{"formula": "amorphous HfO2 with 6.7 OH per nm²", "case": "reaction O-H* + HfCl4 → O-HfCl3* + HCl at a full inhibitor layer of pivalic acid (bound by tBuCOOH + OH* → C5H9O2* + H2O; 3.3 per nm²), less one molecule per cell,, 1.19 nm² cell", "xc": "rev-vdW-DF2//r2SCAN+rVV10", "remark": "not checked against measurements; one patch of a glass that a learned potential made", "reaction energy (from the separated reactants to the separated products) [eV]": -0.45}
{"formula": "clean (100) facet of Cu", "case": "reaction C4H9S* → C4H9* + S* at a full inhibitor layer of butanethiol (bound by BuSH → C4H9S* + ½ H2; 5.9 per nm²), in-plane cell area 1.01 nm²", "xc": "RPBE//r2SCAN+rVV10", "remark": "r2SCAN+rVV10 missed its lab check on layers' densities and losses; the products may lie far above their lowest places", "reaction energy (to the adsorbed products) [eV]": 0.71}
{"formula": "clean (110) facet of Mo", "case": "reaction [O]* + Mo(CO)6 → [O]Mo(CO)5* + CO at a full inhibitor layer of acetic acid (bound by AcOH → C2H3O* + O* + ½ H2; 3.9 per nm²), in-plane cell area 1.54 nm²", "xc": "optB88-vdW//r2SCAN+rVV10", "remark": "not checked against measurements", "reaction energy (from the separated reactants to the adsorbed products) [eV]": -0.52, "reaction energy (from the separated reactants to the separated products) [eV]": 0.34}
{"formula": "amorphous MoO3 with an OH density of 4.1 nm⁻², as a model of native Mo oxide", "case": "reaction [C4H9S]* + Ru(tmm)(CO)3 → [C4H9S]Ru(tmm)(CO)2* + CO (Ru(tmm)(CO)3 = tricarbonyl(trimethylenemethane)ruthenium) at a full inhibitor layer of butanethiol (bound by BuSH + OH* → C4H9S* + H2O; 4.1 per nm²), in-plane cell area 1.46 nm²", "xc": "optB88-vdW//r2SCAN+rVV10", "remark": "not checked against measurements; one patch of a glass that a learned potential made", "reaction energy (from the separated reactants to the adsorbed products) [eV]": 0.65, "reaction energy (from the separated reactants to the separated products) [eV]": 0.83}
{"formula": "AlN(0001), with NH2 on three in four of the top Al atoms and NH3 on the rest, carrying the product of RuCpEt(CO)2 → Ru(C5H5)Et(CO)* + CO", "case": "reaction Ru(C5H5)Et(CO)* + H2 → RuHEt(CO)* + CpH, 1.00 nm² cell", "xc": "optB88-vdW//r2SCAN+rVV10", "remark": "not checked against measurements; other bonds change too; the polar slab has an unscreened field; the precursor's own reaction is doubtful", "reaction energy (from the separated reactants to the adsorbed products) [eV]": 0.34, "desorption energy of the gaseous product [eV]": 0.96}
{"formula": "β-Si3N4(0001) with 6.0 Si-H and 6.0 NH per nm²", "case": "reaction Si-H* + HfCp(NMe2)3 → Si-Hf(C5H5)(NMe2)2* + HNMe2 (HfCp(NMe2)3 = (cyclopentadienyl)tris(dimethylamido)hafnium), 1.50 nm² cell", "xc": "HSE06-D3(BJ)//r2SCAN+rVV10", "remark": "not checked against measurements", "reaction energy (from the separated reactants to the separated products) [eV]": 0.47}
{"formula": "clean (110) facet of W", "case": "reaction Hf(NMe2)4 → C8H23HfN4* + H* (by C-H scission; Hf(NMe2)4 = tetrakis(dimethylamido)hafnium) at a full inhibitor layer of tris(dimethylamino)(methyl)silane (bound by SiMe(NMe2)3 → SiC5H15N2* + C2H6N*; 1.3 per nm²), in-plane cell area 1.48 nm²", "xc": "rev-vdW-DF2//r2SCAN+rVV10", "remark": "not checked against measurements; a product has no bond to the surface, and might desorb; the inhibitors move aside, over an unknown barrier", "reaction energy (from the separated reactants to the adsorbed products) [eV]": 0.31}
{"formula": "clean (0001) facet of Co", "case": "reaction HfCp2Me2 → Hf(C5H5)2Me* + Me* (HfCp2Me2 = bis(cyclopentadienyl)dimethylhafnium), in-plane cell area 0.84 nm²", "xc": "optB88-vdW//r2SCAN+rVV10", "remark": "not checked against measurements", "reaction energy (from the separated reactants to the adsorbed products, with the surface annealed) [eV]": -1.52}
{"formula": "bare Ru(0001)", "case": "reaction RuO4 → RuO3* + O* at a full inhibitor layer of butyltrihydroxysilane (bound by Si(nBu)(OH)3 → SiC4H11O3* + ½ H2; 5.1 per nm²), 1.57 nm² cell", "xc": "rev-vdW-DF2//r2SCAN+rVV10", "remark": "not checked against measurements; other bonds change too", "reaction energy (from the separated reactants to the adsorbed products) [eV]": -3.57}
{"formula": "bare Ir(111)", "case": "reaction Hf(NMe2)4 → Hf(NMe2)3* + NMe2* (Hf(NMe2)4 = tetrakis(dimethylamido)hafnium), 1.02 nm² cell", "xc": "optB88-vdW//r2SCAN+rVV10", "remark": "not checked against measurements", "reaction energy (from the separated reactants to the adsorbed products) [eV]": -3.16}
{"formula": "clean TiN(100)", "case": "reaction [C4H9S]* + GaCl3 → Cl* + [C4H9S]GaCl2 at a full inhibitor layer of butanethiol (bound by BuSH → C4H9S* + ½ H2; 5.6 per nm²), in-plane cell area 1.78 nm²", "xc": "r2SCAN+rVV10", "remark": "not checked against measurements; other bonds change too; the reference layer relaxed to a lower form", "reaction energy (from the separated reactants to the separated products) [eV]": 0.85}
{"formula": "amorphous Al2O3 with 7.2 OH per nm² after the reaction O-H* + Ru(C6H6)(chd) → O-Ru(C6H6)(chd·H)*", "case": "reaction Ru(C6H6)(chd·H)* + H2 → RuH(C6H6)* + chd·H2, in-plane cell area 1.11 nm²", "xc": "ωB97M-V//r2SCAN+rVV10", "remark": "not checked against measurements; one patch of a glass that a learned potential made; the slab has a lower form", "reaction energy (from the separated reactants to the adsorbed products) [eV]": 0.52, "reaction energy (from the separated reactants to the separated products) [eV]": 1.31, "desorption energy of the gaseous product [eV]": 0.80}
{"formula": "Ru(0001) surface covered by disordered RuO2 with 3.8 OH/nm² (Ru native-oxide model)", "case": "reaction O-H* + Hf(NMe2)4 → O-Hf(NMe2)3* + HNMe2 (Hf(NMe2)4 = tetrakis(dimethylamido)hafnium) at a full inhibitor layer of bis(dimethylamino)dimethylsilane (bound by SiMe2(NMe2)2 + H* → SiC4H12N* + C2H7N; 1.9 per nm²), in-plane cell area 1.57 nm²", "xc": "rev-vdW-DF2//r2SCAN+rVV10", "remark": "not checked against measurements; its electronic state is in doubt; one patch of a glass that a learned potential made", "reaction energy (from the separated reactants to the adsorbed products) [eV]": -0.67, "reaction energy (from the separated reactants to the separated products) [eV]": -1.24}
{"formula": "amorphous SiO2 film surface with an areal OH density of 4.1/nm²", "case": "reaction O-H* + Hf(NMe2)4 → O-Hf(NMe2)3* + HNMe2 (Hf(NMe2)4 = tetrakis(dimethylamido)hafnium) at a full inhibitor layer of (dimethylamino)dimethyl(octyl)silane (bound by SiMe2(nOct)(NMe2) + H* → SiC10H23* + C2H7N; 2.8 per nm²), in-plane cell area 1.45 nm²", "xc": "HSE06-D3(BJ)//r2SCAN+rVV10", "remark": "not checked against measurements; one patch of a glass that a learned potential made; the slab has a lower form", "reaction energy (from the separated reactants to the adsorbed products) [eV]": 1.98}
{"formula": "H–Si(110) (every top-layer Si singly H-terminated)", "case": "reaction Si-H* + MoCl5 → Si-MoCl4* + HCl, in-plane cell area 1.25 nm²", "xc": "HSE06-D3(BJ)//r2SCAN+rVV10", "remark": "not checked against measurements", "reaction energy (from the separated reactants to the adsorbed products) [eV]": 0.11, "reaction energy (from the separated reactants to the separated products) [eV]": 0.32, "reaction energy (from the separated reactants to the separated products, with the surface annealed) [eV]": 0.04, "desorption energy of the gaseous product [eV]": 0.21}
{"formula": "bare tetragonal W2N(001) in the β-Mo2N structure", "case": "reaction Ru(tmm)(CO)3 → C7H5O3Ru* + H* (by C-H scission, on the surface's metal atoms; Ru(tmm)(CO)3 = tricarbonyl(trimethylenemethane)ruthenium), in-plane cell area 1.46 nm²", "xc": "RPBE//r2SCAN+rVV10", "remark": "not checked against measurements; its electronic state is in doubt; the slab has a lower form", "reaction energy (from the separated reactants to the adsorbed products, with the surface annealed) [eV]": -1.59}
{"formula": "clean C54-TiSi2(001)", "case": "reaction C2H5O* + H2O → EtOH + OH* at a full inhibitor layer of ethanol (bound by EtOH → C2H5O* + H*; 5.1 per nm²), in-plane cell area 1.57 nm²", "xc": "RPBE//r2SCAN+rVV10", "remark": "r2SCAN+rVV10 missed its lab check on layers' densities and losses; other bonds change too; the reference surface relaxed to a lower form; the slab has a lower form; the surface rearranged as it relaxed", "reaction energy (from the separated reactants to the adsorbed products) [eV]": 0.29, "reaction energy (from the separated reactants to the separated products) [eV]": 0.07, "desorption energy of the gaseous product [eV]": -0.21}
{"formula": "bare β-Mo2N(001)", "case": "reaction Hf(NMe2)4 → C8H23HfN4* + H* (by C-H scission, on the surface's metal atoms; Hf(NMe2)4 = tetrakis(dimethylamido)hafnium), in-plane cell area 1.44 nm²", "xc": "r2SCAN+rVV10", "remark": "not checked against measurements; its electronic state is in doubt; r2SCAN+rVV10's magnetism here may be an artefact; the slab has a lower form", "reaction energy (from the separated reactants to the adsorbed products) [eV]": -4.35}
{"formula": "amorphous WO3 with 4.1 OH per nm² (a model of tungsten's native oxide)", "case": "reaction O-[C6H11]* + Hf(NMe2)4 → O-Hf(NMe2)3* + [C6H11]NMe2 (Hf(NMe2)4 = tetrakis(dimethylamido)hafnium) at a full inhibitor layer of 3-hexyne (bound by hexyne + H* → C6H11*; 2.7 per nm²), 1.46 nm² cell", "xc": "optB88-vdW//r2SCAN+rVV10", "remark": "not checked against measurements; a surface atom is drawn up, over an unknown barrier; one patch of a glass that a learned potential made", "reaction energy (from the separated reactants to the adsorbed products) [eV]": -0.05, "reaction energy (from the separated reactants to the separated products) [eV]": -0.60}
{"formula": "pristine cubic TaN(100), distorted", "case": "reaction MoCl5 → MoCl4* + Cl* at a full inhibitor layer of pyridine (bound by pyridine → C5H4N* + ½ H2; 5.2 per nm²), in-plane cell area 1.54 nm²", "xc": "rev-vdW-DF2//r2SCAN+rVV10", "remark": "not checked against measurements; a product has no bond to the surface, and might desorb; its electronic state is in doubt; the ideal slab's distortion is peculiar to this cell; the reference layer relaxed to a lower form", "reaction energy (from the separated reactants to the adsorbed products) [eV]": -0.91}
{"formula": "Si0.5Ge0.5(100)-(2×1) slab with one H adsorbed on each atom of the surface dimers", "case": "reaction PH2(tBu) → PH2* + tBu* (opening one of the surface's Si-Ge bonds; PH2(tBu) = (tert-butyl)phosphine), in-plane cell area 1.22 nm²", "xc": "rev-vdW-DF2//r2SCAN+rVV10", "remark": "not checked against measurements; one random arrangement of the alloy", "reaction energy (from the separated reactants to the adsorbed products, with the surface annealed) [eV]": -0.16}
{"formula": "clean TiC(100)", "case": "reaction Hf(NEtMe)4 → Hf(NEtMe)3* + NEtMe* (Hf(NEtMe)4 = tetrakis(ethylmethylamido)hafnium), in-plane cell area 1.21 nm²", "xc": "RPBE//r2SCAN+rVV10", "remark": "not checked against measurements", "reaction energy (from the separated reactants to the adsorbed products) [eV]": 1.37}
{"formula": "m-ZrO2(-111) hydroxylated with 4.5 bridging OH nm⁻²", "case": "reaction MoCl5 → MoCl4* + Cl* at a full inhibitor layer of trimethoxy(propyl)silane (bound by Si(nPr)(OMe)3 + H* → SiC5H13O2* + CH4O; 2.3 per nm²), less one molecule per cell,, in-plane cell area 1.33 nm²", "xc": "HSE06-D3(BJ)//r2SCAN+rVV10", "remark": "not checked against measurements; in the adsorbed product the ligand only bridges to the surface; other bonds change too", "reaction energy (from the separated reactants to the adsorbed products) [eV]": -3.43}
{"formula": "bare CoSi2(111) with the surface stacking sequence Si/Co/Si", "case": "reaction C4H9S* → C4H8 + SH* at a full inhibitor layer of butanethiol (bound by BuSH → C4H9S* + H*; 3.6 per nm²), in-plane cell area 1.10 nm²", "xc": "RPBE//r2SCAN+rVV10", "remark": "r2SCAN+rVV10 missed its lab check on layers' densities and losses", "reaction energy (to the adsorbed products) [eV]": 0.93, "reaction energy (to the separated products) [eV]": 0.26, "desorption energy of the gaseous product [eV]": -0.67}
{"formula": "clean (111) facet of Pt", "case": "reaction C5H7O2* + H2 → Hacac + H* at a full inhibitor layer of acetylacetone (enol) (bound by Hacac → C5H7O2* + ½ H2; 2.4 per nm²), in-plane cell area 1.67 nm²", "xc": "rev-vdW-DF2//r2SCAN+rVV10", "remark": "r2SCAN+rVV10 missed its lab check on layers' densities and losses", "reaction energy (from the separated reactants to the adsorbed products) [eV]": -0.41, "reaction energy (from the separated reactants to the separated products) [eV]": 0.44, "desorption energy of the gaseous product [eV]": 0.85}